Calculated properties

With ωB97M-V/SMD//B3LYP-D4, we obtain for the first transition state for NH$_{3}$-assisted hydrolysis of the Si–N bond in the silicon nitride cluster model Si(NH$_{2}$)(OH)$_{2}$-NHSiH$_{3}$ in aqueous solution (3 further explicit waters, etchant at 1 mol/L, associative path; at this point: Si-O forms and H transfer) a Wiberg index of the scissile Si–N bond to the leaving group of 0.77, an IAO partial charge of the central Si of 1.80 e, an IAO partial charge of the leaving nitrogen atom of -1.19 e and a WBI(Si–O, forming) of 0.20.
Calculations on the Ba$_\text{Zn}$ defect in MgZn$_{7}$Se$_{8}$ in F-43m (ordered-alloy cell, site 4b, Se coordination number 4, mean interatomic distance to these Se atoms 2.47 Å) with DD-RSH-CAM yield a PL band width W(300 K) for electron capture by the +1 state of 0.33 eV.
Calculations on the reaction Al(CH3CH(CH2)CH3)3Cl* + Cu* → Al(CH3CH(CH2)CH3)2Cl* + Cu(CH3CH(CH2)CH3)* on Al/Cu-terminated η2-CuAl(001) (axes b < c < a) with harmonic transition-state theory on rev-vdW-DF2 (remark: this method missed its lab check on barriers; only an estimate, as no saddle converged) yield a log10(k$_{f}$/s⁻¹) at 200 °C, per site at unit coverages of 6.3, a log10(k$_{f}$/s⁻¹) at 300 °C, per site at unit coverages of 7.5, a log10(k$_{f}$/s⁻¹) at 400 °C, per site at unit coverages of 8.4 and a log₁₀(k_−1/s⁻¹), reverse step, per site with θ = 1 for each reacting adsorbate, T = 300 °C of -0.8.
With r2SCAN+rVV10, we obtain for the etch step (*Ge)GeBr3 + HBr(g) → *GeH + GeBr4(g) (HBr breaking the last Ge-Ge back bond; once the site has reacted with 2 HBr) on bromine-passivated Ge(100)-2×1 surface with one bromine atom on each dimer atom (1.28 nm² supercell) (remark: includes the strain of a crowded layer; may include the relief of strain in an etched pit) a change in zero-point energy from isolated reactants to isolated products of 0.04 eV.